First-principles data

When MgZnGeSi2O8 (space group Cm) is calculated with r²SCAN, the energy of mixing from Zn2GeSi2O8 and Mg2GeSi2O8 in the C2/m structure is 0.381 meV/atom. When Mg3HfTi2Pd6 (space group Cmmm) is calculated with optB86b-vdW (remark: doubtful: it includes the strain energy of another functional's geometry), the energy of mixing from MgHfPd2 and MgTiPd2 in the P4/mmm structure is 4.563 meV/atom. When the (001) surface of NaCuF3 (space group Pnma) (5.4 Å film) is calculated with PBEsol+U (remark: doubtful: the run may have ended in a false, metastable or unconverged electronic or spin state), the work function is 5.82 eV. When a neutral molybdenum-on-tellurium antisite defect (site 2 of 5) in WMo3Se3Te5 (space group P1) (24-atom host supercell) is calculated with HSE06, the theoretical widest gap near the Fermi level is 0.750 eV, the theoretical gap between filled and empty levels is 0.750 eV, the net spin moment of the cell is 2 μB and the largest spin moment on one atom is 2.140 μB.